Calculated properties

Q: What does r2SCAN meta-GGA give for N1 O4 Pr1 (P-62c) (remark: 4f moments left out)?
A: The net magnetic moment is 0.00 μB/atom.

Q: What does r2SCAN meta-GGA give for Y4N3F3 (I213)?
A: The net magnetic moment is 0.00 μB/atom.

Task: estimate the r2SCAN+U+rVV10 result for Cl8 Co12 Hg1 O41 Si16 (Cm) (remark: the magnetic order is undecided).
Answer: net magnetic moment 0.46 μB/atom

Task: estimate the HSE06 hybrid DFT result for Br9 Cs3 Sc2 (P6₃/mmc).
Answer: net magnetic moment 0.00 μB/atom

Task: estimate the r2SCAN+rVV10 result for MgIr (Pm-3m).
Answer: net magnetic moment 0.00 μB/atom

Task: estimate the HSE06 hybrid DFT result for h-BaTiO₃.
Answer: net magnetic moment 0.00 μB/atom

Task: estimate the r2SCAN meta-GGA result for Ag1 Ge1 Li1 O4 Zn1 (Pc).
Answer: net magnetic moment 0.00 μB/atom

Task: estimate the r2SCAN+rVV10 result for Ca1 Cs2 F2 H2 (I4/mmm).
Answer: net magnetic moment 0.00 μB/atom

Q: What does r2SCAN+rVV10 give for Cd2 Zn1 (P-3m1)?
A: The net magnetic moment is 0.00 μB/atom.

Q: What does r2SCAN meta-GGA give for Hg2 In3 Li3 S15 Zn7 (Cm)?
A: The net magnetic moment is 0.00 μB/atom.

Q: What does DFT (PBEsol) give for C2 Cu1 Ni1 Y2 (I4/mmm)?
A: The net magnetic moment is 0.00 μB/atom.

Q: What does r2SCAN meta-GGA give for Cu3 Ir2 O24 Pt3 Ru4 (Cmmm) (remark: the magnetic order is undecided)?
A: The net magnetic moment is 0.13 μB/atom.

Task: estimate the r2SCAN+rVV10 result for Ge6 La6 S22 V5 (P-1).
Answer: net magnetic moment 0.00 μB/atom

Task: estimate the r2SCAN meta-GGA result for ScCuAl2 (P4/mmm).
Answer: net magnetic moment 0.00 μB/atom

Q: What does r2SCAN meta-GGA give for Cr3 S16 Ta9 (P-3m1) (remark: the magnetic order is undecided)?
A: The net magnetic moment is 0.08 μB/atom.

Q: What does r2SCAN+rVV10 give for Lu1 Na3 P6 S18 Y2 (P1)?
A: The net magnetic moment is 0.00 μB/atom.

Q: What does r2SCAN+rVV10 give for Au7 Sr4 (R-3m)?
A: The net magnetic moment is 0.00 μB/atom.

Task: estimate the HSEsol result for Ag1 In31 S32 Sn8 (R3).
Answer: net magnetic moment 0.00 μB/atom

Task: estimate the r2SCAN meta-GGA result for Si1 Sn2 Zr5 (I4/mcm).
Answer: net magnetic moment 0.00 μB/atom

Task: estimate the r2SCAN meta-GGA result for Lu15Co19Ni14 (R3m).
Answer: net magnetic moment 0.51 μB/atom

Q: What does r2SCANh give for Cr1 O3 Rh1 (R-3)?
A: The net magnetic moment is 0.00 μB/atom.

Task: estimate the r2SCAN meta-GGA result for BaSc8C4 (P21/m).
Answer: net magnetic moment 0.00 μB/atom

Q: What does r2SCAN meta-GGA give for Ca1 Ge1 Rh2 Si2 Y2 (Cmcm)?
A: The net magnetic moment is 0.00 μB/atom.

Q: What does r2SCAN meta-GGA give for Cs2 H6 K1 Y1 (R-3m)?
A: The net magnetic moment is 0.00 μB/atom.

Q: What does r2SCAN meta-GGA give for Co1 F12 Li1 Mg4 (P2₁/m)?
A: The net magnetic moment is 0.00 μB/atom.

Task: estimate the HSE06 hybrid DFT result for Bi1 Cs2 Na1 O3 (P2₁3).
Answer: net magnetic moment 0.00 μB/atom

Q: What does r2SCAN meta-GGA give for Co2 Ge1 Mg1 (Fm-3m)?
A: The net magnetic moment is 0.00 μB/atom.

Task: estimate the r2SCAN meta-GGA result for Li3 O4 Ta1 (Pmn2₁).
Answer: net magnetic moment 0.00 μB/atom

Task: estimate the r2SCAN+rVV10 result for Bi1 I1 Pb2 Te3 (R3m).
Answer: net magnetic moment 0.00 μB/atom

Q: What does r2SCAN meta-GGA give for Al6 Ca5 O24 V4 (I4₁22)?
A: The net magnetic moment is 0.00 μB/atom.

Q: What does r2SCAN meta-GGA give for Ca1 Ge2 (P6₃mc)?
A: The net magnetic moment is 0.00 μB/atom.

Q: What does HSE06 hybrid DFT give for La2 O32 Sr29 (I4/mmm)?
A: The net magnetic moment is 0.00 μB/atom.